Simulation summary

r2SCAN ΔSCF on r2SCAN+rVV10 geometries predicts that a surface O atom (bonded to Ir, and to Ta of the adsorbate; 0.8 Å above the adsorbate-free surface's top heavy atom) beside reacted TaCl5 (split into Cl4Ta (on Ir and O) and Cl (on Ir)) on Ir(111)-(2×2) with 0.25 ML of O in fcc sites (coverage 0.98 per nm²) (remark: its lab check passed, but had no case like this; other products may be lower) has an O 1s core-level binding energy (CLBE, Fermi-level reference, aligned to one measured peak) of 529.66 eV.

r2SCAN+rVV10 predicts that the reaction O-H* + GeCl4 → O-GeCl3* + HCl on amorphous Si$_2$N$_2$O surface terminated with 1.7 NH$_2$, 3.4 OH and 3.4 NH groups per nm² (1.18 nm² cell) (remark: its edge-sharing tetrahedra may be unusually reactive; one patch of a glass that a learned potential made; the slab has a lower form) has a Ge–O bond length of the newly formed bond in the product of 1.72 Å.

CCSD(T)//PBE0-D3(BJ) gives the gas-phase reaction Zr(OMe)4 + H2O → Zr(OH)(OMe)3 + MeOH (remark: not checked against measurements) a 298 K reaction enthalpy of 11.8 kJ mol⁻¹.

HSE06 on r2SCAN geometries gives an O atom (bonded to 1 In, 2 Ga and 1 Zn; 3.03 Å from the defect) at an O vacancy (charge +2; the missing O was bonded to 1 In, 1 Ga and 2 Zn; nearest metals In at 2.3 Å, Zn at 2.4 Å, Zn at 2.5 Å, Ga at 3.1 Å and Zn at 3.2 Å) in amorphous In-Ga-Zn oxide (In:Ga:Zn = 4:1:1) (remark: such values missed their lab check; a learned potential made the glass; includes a lasting rearrangement of the glass) a nuclear quadrupole coupling constant C_Q of ¹⁷O of 4.34 MHz.

r2SCAN+rVV10//rev-vdW-DF2 gives Rh(CH$_2$CHCH$_2$)(CO)$_2$* + O* → Rh(CH$_2$CHCH)(CO)$_2$* + OH* on Rh(211) (remark: this method puts whole depositions too far uphill; the slab's lower magnetic state isn't used) a reaction energy with each species adsorbed separately of -0.27 eV.

r2SCAN meta-GGA predicts that a Zn atom (bonded to 4 O; 3.07 Å from the defect) at interstitial H (charge -1; as H on metal; nearest metals Zn at 1.7 Å, Zn at 1.7 Å, Zn at 2.9 Å, In at 2.9 Å and Zn at 3.1 Å) in amorphous ternary oxide containing indium and zinc in a mole ratio of 1 to 3 (remark: such values missed their lab check; a learned potential made the glass; usually not the lowest form at this charge) has a ⁶⁷Zn NMR quadrupolar coupling parameter C_Q of 19.9 MHz and a η (EFG) of 0.48.

r2SCAN-D4//ωB97X-D3(BJ) predicts that dissociative electron ionisation of isolated C$_2$H$_5$F (products: CH$_2$F, CH$_3$⁺, 2 e⁻) (parent molecule: fluoroethane) has a thermochemical reaction threshold ΔE(0 K) of 13.73 eV.

PBEsol on r2SCAN geometries predicts that the intrinsic stacking fault on (111) in Ru (Fm-3m) (under 3% compressive strain along the plane's normal, counting the work against that constant stress) (remark: not checked against measurements) has a fault energy per unit area of -796 mJ/m².

PBE0-D3(BJ)//ωB97X-D3(BJ) gives the gas-phase reaction SiCl3(CH2CH2CH3) + Si(OOH)(OSiH3)3 → Si(OSiH3)3(OOSiCl2(CH2CH2CH3)) + HCl (second reactant: a molecular model of a hydroperoxide; surface modeled: silica) (remark: not checked against measurements) a ΔH$_r$(T = 298 K) of -8.4 kJ mol⁻¹.

HSE06 hybrid DFT predicts that a N substitutional on O in InGaZnO$_4$ (indium gallium zinc oxide) (P2/m) (with its cations ordered, on the O site with 2 Ga + 2 Zn neighbours at a mean 2.03 Å, net spin 2 μB at charge +1 and 1 μB at charge 0, in a metastable form at charge +1) (remark: one charge is never the lowest (negative U); such energies were too low in their lab check) has a vertical emission energy for recombination of a conduction band electron with the defect in charge state +1 of 1.87 eV and an E$_{abs}$ for hole photoemission to the valence band from q = +1 (vertical) of 1.15 eV.

rev-vdW-DF2//r2SCAN+rVV10 predicts that SiH2I2 adsorbed on a full inhibitor layer of aniline (bound by aniline → C6H6N* + ½ H2; 5.4 per nm²), less one molecule per cell, on clean Cu(111) (1.48 nm² cell) (remark: not checked against measurements) has a molecular adsorption energy (negative if bound) of -0.36 eV.

r2SCAN+rVV10 gives the etch step CF3I(g) → CF3 (on 2 Mg and 1 O) + I (on 2 Mg) (CF3I breaking its C-I bond) on adsorbate-free MgO(100) (1.41 nm² cell) (remark: charges from the smooth valence density) a total Bader charge Q of the gas-derived atoms in the TS structure of -0.45 e and a sum of the Bader charges of the atoms from the gas phase (products adsorbed) of -0.37 e.